{"formula": "TaRe₃S₄Te₄", "sg": "R3m", "case": "antimony on the tellurium site (next to 3 Re), sublattice concentration 1/16", "xc": "r2SCAN+D3(BJ)-ATM", "DOS within ~0.4 eV of EF [states/eV per atom]": 0.408}
{"formula": "Mg₂TiIr₅B₂", "sg": "P4/mbm", "case": "tantalum on the titanium site, sublattice concentration 1/4", "xc": "optB88-vdW", "DOS within ~0.4 eV of EF [states/eV per atom]": 0.210}
{"formula": "NiSiP₂", "sg": "P4̄m2", "case": "neutral nickel vacancy defect, 32 atoms/cell", "xc": "HSE06", "DOS within ~0.4 eV of EF [states/eV per atom]": 0.282}
{"formula": "TiNb₃", "sg": "P4/mmm", "xc": "LDA", "DOS within ~0.4 eV of EF [states/eV per atom]": 1.576}